Calculated properties

r²SCAN predicts that MnSc2Sn2 (C2/m) has a dNN(Mn–Sn) of 2.60 Å and a dNN(Sc–Sn) of 2.97 Å. HSE predicts that C8H12N2NiO4S2 (P2_1) has a computed minimum vertical gap between the valence and conduction bands of 5.11 eV. r²SCAN gives pyrochlore gadolinium ruthenate a band gap pressure coefficient of -3.3 meV/GPa, a computed dE_g/d ln V of 0.68 eV, a computed logarithmic volume derivative of the minimum direct bandgap of 0.20 eV, a fractional change in magnetic moment per fractional change in volume of 0.11 and a modulus of hydrostatic compression of 206 GPa. r²SCAN gives BaB4O6F2 (Cc) an effective electron mass along c* of 0.57 m_e, an electron effective mass along b of 0.82 m_e and an electron effective mass me* along the a direction of 0.85 m_e. r2SCAN+rVV10 shifted to the HSE06 gap predicts that Rb2CuCl4 (Cmce) has a long-wavelength refractive index of 1.80, a clamped-ion dielectric permittivity ε(∞) of 3.24, a n(589 nm) of 1.92, a long-wavelength birefringence of 0.110, a birefringence Δn at 589 nm of 0.220 and an energy at which direct absorption first reaches 1 per micrometre of 3.05 eV. r2SCAN+rVV10 predicts that LiTlUSe3 (Cmcm) has an electron effective mass m* of 5.00 m_e. r²SCAN gives ScTe (scandium monotelluride) (P6_3/mmc) a g(EF) of 0.59 per eV per atom. r²SCAN gives AgCs2F8 (C2/m) an electron effective mass m* of 4.10 m_e. r²SCAN gives Ru4Ir5 (I4/mmm) a σ_abs/V for a small spherical nanoparticle in water at λ = 400–700 nm of 6.3 μm²/μm³ and a σ_abs/V for a small spherical nanoparticle in water at λ = 700–1350 nm of 1.9 μm²/μm³. r²SCAN predicts that CeFeNSi (P4/nmm) has a n(Si 3p) per atom summed over filled states of 2.6, an EF-referenced center of mass of the occupied Si 3p partial DOS of -3.83 eV, a n(N 2p) per atom summed over filled states of 4.0 and an EF-referenced center of mass of the occupied N 2p partial DOS of -4.20 eV. r2SCAN+rVV10 predicts that C10H6Br2O (P2_12_12_1) has a dNN(H–O) of 0.98 Å, a dNN(C–H) of 1.08 Å, a dNN(C–O) of 1.35 Å, a distance between nearest carbon atoms of 1.37 Å and a dNN(C–Br) of 1.89 Å. r²SCAN predicts that Mg2Rh2Zr (Cmmm) has a magnitude of e²qQ/h at the Zr site of 3.25 MHz, a frequency of the uppermost Zr NQR line of 0.942 MHz, an EFG tensor eigenvalue Vzz for Rh of -2.99 ×10²¹ V/m² and a Rh-site field-gradient asymmetry parameter of 0.42.